Cs₅AuO₂Te (P4/mmm); MACE-MPA-0 (machine-learned potential); E_f -1.1 eV atom⁻¹
CaAl₂As₂ (R3̄m); GGA-PBEsol; E_f -0.7 eV atom⁻¹
RuNi2Cu3 (Pm); GGA-PBEsol; E_f 0.1 eV atom⁻¹
GdMoO₄ (I4₁/amd); GGA-PBEsol; E_f -2.6 eV atom⁻¹